monoclinic Zn2Si2AsP3 (space group C2) by r²SCAN shifted to the HSE06 gap → RI (long-wavelength limit) 3.06, high-frequency relative permittivity 9.37, index of refraction n for 589 nm light 3.38, birefringence in the long-wavelength limit 0.015, refractive-index anisotropy at 589 nm 0.038, direct absorption onset at α = 1 μm⁻¹ 2.84 eV
NaCl-type potassium iodide by r²SCAN shifted to the HSE06 gap+SOC → RI (long-wavelength limit) 1.72, high-frequency relative permittivity 2.97, index of refraction n for 589 nm light 1.76, Abbe number (ν_d) 26, direct absorption onset at α = 1 μm⁻¹ 4.74 eV, calculated absorption onset energy minus bandgap 0.02 eV [experimental value: refractive index = 1.6666 (B1, at 589 nm), electronic permittivity = 2.62]
C10H12Cl4MnN2 (space group P-1) by r²SCAN+rVV10 shifted to the HSE06 gap → RI (long-wavelength limit) 1.69, high-frequency relative permittivity 2.87, index of refraction n for 589 nm light 1.73, birefringence in the long-wavelength limit 0.182, refractive-index anisotropy at 589 nm 0.197, Abbe number (ν_d) 31
triclinic CoLiBO3 (space group P-1) by r²SCAN+U shifted to the HSE06 gap → RI (long-wavelength limit) 1.72, high-frequency relative permittivity 2.96, index of refraction n for 589 nm light 1.74, birefringence in the long-wavelength limit 0.069, refractive-index anisotropy at 589 nm 0.074, Abbe number (ν_d) 48
monoclinic Cs3PuP2O8 (space group C2/m) by r²SCAN shifted to the HSE06 gap → RI (long-wavelength limit) 1.65, high-frequency relative permittivity 2.71, index of refraction n for 589 nm light 1.66, birefringence in the long-wavelength limit 0.024, refractive-index anisotropy at 589 nm 0.026, Abbe number (ν_d) 66
CaTa2O6 (space group P-31m) by r²SCAN shifted to the HSE06 gap → RI (long-wavelength limit) 1.98, high-frequency relative permittivity 3.91, index of refraction n for 589 nm light 2.02, birefringence in the long-wavelength limit 0.135, refractive-index anisotropy at 589 nm 0.146, Abbe number (ν_d) 37
tetragonal MnCs3F7 (space group P4/mbm) by r²SCAN+U shifted to the HSE06 gap → RI (long-wavelength limit) 1.57, high-frequency relative permittivity 2.46, index of refraction n for 589 nm light 1.59, birefringence in the long-wavelength limit 0.004, refractive-index anisotropy at 589 nm 0.005, Abbe number (ν_d) 49
NaPdAlF6 (space group P-31c) by r²SCAN shifted to the HSE06 gap → RI (long-wavelength limit) 1.47, high-frequency relative permittivity 2.17, index of refraction n for 589 nm light 1.49, birefringence in the long-wavelength limit 0.057, refractive-index anisotropy at 589 nm 0.063, Abbe number (ν_d) 54
NaBi2SbO6 (space group R3) by r²SCAN shifted to the HSE06 gap+SOC → RI (long-wavelength limit) 2.24, high-frequency relative permittivity 5.01, index of refraction n for 589 nm light 2.34, birefringence in the long-wavelength limit 0.062, refractive-index anisotropy at 589 nm 0.082, Abbe number (ν_d) 15
triclinic Ca3SiO4Br2 (space group P-1) by r²SCAN shifted to the HSE06 gap → RI (long-wavelength limit) 1.78, high-frequency relative permittivity 3.16, index of refraction n for 589 nm light 1.80, birefringence in the long-wavelength limit 0.020, refractive-index anisotropy at 589 nm 0.021, Abbe number (ν_d) 42
C10H8N2O2S2Sn (space group P-1) by r²SCAN+rVV10 shifted to the HSE06 gap → RI (long-wavelength limit) 1.98, high-frequency relative permittivity 3.93, index of refraction n for 589 nm light 2.08, birefringence in the long-wavelength limit 0.255, refractive-index anisotropy at 589 nm 0.302, Abbe number (ν_d) 13
monoclinic GaPbF5 (space group C2/c) by r²SCAN shifted to the HSE06 gap+SOC → RI (long-wavelength limit) 1.61, high-frequency relative permittivity 2.60, index of refraction n for 589 nm light 1.64, birefringence in the long-wavelength limit 0.027, refractive-index anisotropy at 589 nm 0.027, Abbe number (ν_d) 42
CaCu2O4 (space group I41/amd) by r²SCAN shifted to the HSE06 gap → RI (long-wavelength limit) 2.14, high-frequency relative permittivity 4.60, index of refraction n for 589 nm light 2.27, birefringence in the long-wavelength limit 0.634, refractive-index anisotropy at 589 nm 0.758, Abbe number (ν_d) 11
C15H12N2O3 (space group P21) by r²SCAN+rVV10 shifted to the HSE06 gap → RI (long-wavelength limit) 1.71, high-frequency relative permittivity 2.92, index of refraction n for 589 nm light 1.75, birefringence in the long-wavelength limit 0.135, refractive-index anisotropy at 589 nm 0.157, Abbe number (ν_d) 27
cubic Na6O9Se2 (space group Fm-3m) by r²SCAN shifted to the HSE06 gap → RI (long-wavelength limit) 1.60, high-frequency relative permittivity 2.55, index of refraction n for 589 nm light 1.62, Abbe number (ν_d) 31, direct absorption onset at α = 1 μm⁻¹ 3.36 eV, calculated absorption onset energy minus bandgap 0.05 eV
rhombohedral Sn3Co2S3 (space group R-3) by r²SCAN shifted to the HSE06 gap → RI (long-wavelength limit) 3.90, high-frequency relative permittivity 15.2, index of refraction n for 589 nm light 5.10, birefringence in the long-wavelength limit 0.093, refractive-index anisotropy at 589 nm 0.358, direct absorption onset at α = 1 μm⁻¹ 1.30 eV
monoclinic C7H7ClN2 (space group Cc) by r²SCAN+rVV10 shifted to the HSE06 gap → RI (long-wavelength limit) 1.81, high-frequency relative permittivity 3.26, index of refraction n for 589 nm light 1.85, birefringence in the long-wavelength limit 0.379, refractive-index anisotropy at 589 nm 0.425, Abbe number (ν_d) 23
monoclinic C10H20N2O6 (space group P21/c) by r²SCAN+rVV10 shifted to the HSE06 gap → RI (long-wavelength limit) 1.55, high-frequency relative permittivity 2.39, index of refraction n for 589 nm light 1.56, birefringence in the long-wavelength limit 0.072, refractive-index anisotropy at 589 nm 0.078, Abbe number (ν_d) 65
trigonal YTl3As2O6 (space group P-3m1) by r²SCAN shifted to the HSE06 gap → RI (long-wavelength limit) 2.17, high-frequency relative permittivity 4.71, index of refraction n for 589 nm light 2.26, birefringence in the long-wavelength limit 0.019, refractive-index anisotropy at 589 nm 0.041, Abbe number (ν_d) 17
triclinic Mn(H2PO4)2·4H2O (space group P-1) by r²SCAN+U+rVV10 shifted to the HSE06 gap → RI (long-wavelength limit) 1.53, high-frequency relative permittivity 2.34, index of refraction n for 589 nm light 1.54, birefringence in the long-wavelength limit 0.032, refractive-index anisotropy at 589 nm 0.033, Abbe number (ν_d) 82
CoRe2O8·4H2O (space group P-1) by r²SCAN+U+rVV10 shifted to the HSE06 gap → RI (long-wavelength limit) 1.83, high-frequency relative permittivity 3.34, index of refraction n for 589 nm light 1.87, birefringence in the long-wavelength limit 0.055, refractive-index anisotropy at 589 nm 0.066, Abbe number (ν_d) 26
monoclinic PaPrBa2O6 (space group P21/c) by r²SCAN shifted to the HSE06 gap → RI (long-wavelength limit) 1.93, high-frequency relative permittivity 3.74, index of refraction n for 589 nm light 1.96, birefringence in the long-wavelength limit 0.017, refractive-index anisotropy at 589 nm 0.019, Abbe number (ν_d) 43
triclinic C8H22CeCl3O3 (space group P-1) by r²SCAN+rVV10 shifted to the HSE06 gap → RI (long-wavelength limit) 1.52, high-frequency relative permittivity 2.31, index of refraction n for 589 nm light 1.53, birefringence in the long-wavelength limit 0.028, refractive-index anisotropy at 589 nm 0.029, Abbe number (ν_d) 85
Bi2Si3O9 (space group P63/m) by r²SCAN shifted to the HSE06 gap → RI (long-wavelength limit) 1.83, high-frequency relative permittivity 3.34, index of refraction n for 589 nm light 1.86, birefringence in the long-wavelength limit 0.035, refractive-index anisotropy at 589 nm 0.039, Abbe number (ν_d) 40
triclinic C11H20Cl3GaN2 (space group P-1) by r²SCAN+rVV10 shifted to the HSE06 gap → RI (long-wavelength limit) 1.66, high-frequency relative permittivity 2.76, index of refraction n for 589 nm light 1.69, birefringence in the long-wavelength limit 0.103, refractive-index anisotropy at 589 nm 0.112, Abbe number (ν_d) 41
MnGa2O4 (space group C2/m) by r²SCAN+U shifted to the HSE06 gap → RI (long-wavelength limit) 1.92, high-frequency relative permittivity 3.68, index of refraction n for 589 nm light 1.95, birefringence in the long-wavelength limit 0.023, refractive-index anisotropy at 589 nm 0.023, Abbe number (ν_d) 37
tetragonal SrTiO3 (space group I4/mcm) by r²SCAN shifted to the HSE06 gap → RI (long-wavelength limit) 2.23, high-frequency relative permittivity 4.97, index of refraction n for 589 nm light 2.32, birefringence in the long-wavelength limit 0.001, refractive-index anisotropy at 589 nm 0.001, Abbe number (ν_d) 18 [experimental value: SrTiO3 (Pm-3m): refractive index = 2.2907 (at 1400 nm), electronic permittivity = 6.1 (from refractive index squared); SrTiO3 (phase not stated): size of the birefringence = 0.0024 (single crystal, fully 18O-substituted, approximate low-temperature maximum, under 1.40 kV/cm along [110], rotating analyzer)]
monoclinic Co2Ca5N6 (space group C2/c) by r²SCAN shifted to the HSE06 gap → RI (long-wavelength limit) 2.79, high-frequency relative permittivity 7.79, index of refraction n for 589 nm light 3.15, birefringence in the long-wavelength limit 0.231, refractive-index anisotropy at 589 nm 0.941, direct absorption onset at α = 1 μm⁻¹ 1.78 eV
GeH2At2 (space group C2/m) by r²SCAN shifted to the HSE06 gap+SOC → RI (long-wavelength limit) 2.88, high-frequency relative permittivity 8.31, index of refraction n for 589 nm light 4.13, birefringence in the long-wavelength limit 0.479, refractive-index anisotropy at 589 nm 1.734, direct absorption onset at α = 1 μm⁻¹ 1.88 eV
trigonal CoCeTlF6 (space group P-31c) by r²SCAN+U shifted to the HSE06 gap → RI (long-wavelength limit) 1.53, high-frequency relative permittivity 2.33, index of refraction n for 589 nm light 1.54, birefringence in the long-wavelength limit 0.026, refractive-index anisotropy at 589 nm 0.027, Abbe number (ν_d) 59
BiSnSbO6 (space group P-31c) by r²SCAN shifted to the HSE06 gap+SOC → RI (long-wavelength limit) 2.14, high-frequency relative permittivity 4.60, index of refraction n for 589 nm light 2.23, birefringence in the long-wavelength limit 0.014, refractive-index anisotropy at 589 nm 0.005, Abbe number (ν_d) 17
orthorhombic Rb2Te3 (space group Immm) by r²SCAN+rVV10 shifted to the HSE06 gap → RI (long-wavelength limit) 3.10, high-frequency relative permittivity 9.62, index of refraction n for 589 nm light 5.40, birefringence in the long-wavelength limit 1.634, refractive-index anisotropy at 589 nm 5.604, direct absorption onset at α = 1 μm⁻¹ 1.88 eV